A (110) slab of TaPt8 [I4/mmm] (thickness t = 17.7 Å) was studied in DFT-r2SCAN, where its nearest-neighbor distance averaged over all atoms equals 2.719 Å, its z_max − z_min of the slab's atomic positions equals 15.76 Å and its minimum nearest-neighbour distance equals 2.663 Å.